Computed values

Ru<sub>4</sub>IrCoSi<sub>2</sub> (#115) / GGA-PBEsol / N(E) within ~0.2 eV of E<sub>F</sub> 1.015 states/eV per atom / spin polarisation near the Fermi level -13.09 % / maximum local spin moment 0.775 Bohr magnetons
CmPt<sub>2</sub> (#227), -1% strain applied along the [111] axis / HSE / N(E) within ~0.2 eV of E<sub>F</sub> 0.309 states/eV per atom / spin polarisation near the Fermi level 28.51 % / maximum local spin moment 6.921 Bohr magnetons